Simulation summary

When hexagonal Sn3Pt2 in #194 is calculated with r2SCAN meta-GGA, the mean on site force constant (Pt) is 128 N/m and the mean on site force constant (Sn) is 124 N/m.

When monoclinic CrCaBaF7 in #13 is calculated with r²SCAN+U, the mean on site force constant (Ba) is 90 N/m, the mean on site force constant (Ca) is 141 N/m, the mean on site force constant (Cr) is 487 N/m and the mean on site force constant (F) is 115 N/m.

We ran r2SCAN meta-GGA on Cu3Au-type Cu3Pt and found that its mean on site force constant (Pt) is 187 N/m and its mean on site force constant (Cu) is 117 N/m.

When Cs6InAs3 in P21/m is calculated with r²SCAN+rVV10, the mean on site force constant (Cs) is 29 N/m, the mean on site force constant (In) is 109 N/m and the mean on site force constant (As) is 59 N/m.

We ran r2SCAN meta-GGA on CaTa2O6 in C2/m and found that its mean on site force constant (Ca) is 107 N/m, its mean on site force constant (Ta) is 635 N/m and its mean on site force constant (O) is 251 N/m.

When BaCuO2(O2) in P-1 is calculated with r2SCAN meta-GGA, the mean on site force constant (Ba) is 93 N/m, the mean on site force constant (Cu) is 409 N/m and the mean on site force constant (O) is 233 N/m.

When monoclinic SrMo2O12As2 in #14 is calculated with r2SCAN meta-GGA, the mean on site force constant (Sr) is 64 N/m, the mean on site force constant (Mo) is 769 N/m, the mean on site force constant (As) is 762 N/m and the mean on site force constant (O) is 279 N/m.

We ran r²SCAN+rVV10 on CrNbS5 in P21/m and found that its mean on site force constant (Cr) is 153 N/m, its mean on site force constant (Nb) is 304 N/m and its mean on site force constant (S) is 157 N/m.

When monoclinic GeSi2S6 in #15 is calculated with r2SCAN meta-GGA, the mean on site force constant (Ge) is 250 N/m, the mean on site force constant (Si) is 295 N/m and the mean on site force constant (S) is 164 N/m.

We ran r2SCAN meta-GGA on skutterudite Ir2Sn3Se3 and found that its mean on site force constant (Sn) is 175 N/m, its mean on site force constant (Ir) is 269 N/m and its mean on site force constant (Se) is 148 N/m.

We ran r2SCAN meta-GGA on cubic SnBi12O20 in #197 and found that its mean on site force constant (Bi) is 217 N/m, its mean on site force constant (Sn) is 450 N/m and its mean on site force constant (O) is 149 N/m.

We ran r2SCAN meta-GGA on tetragonal Cu2BaSe2 in #139 and found that its mean on site force constant (Ba) is 51 N/m, its mean on site force constant (Cu) is 35 N/m and its mean on site force constant (Se) is 95 N/m.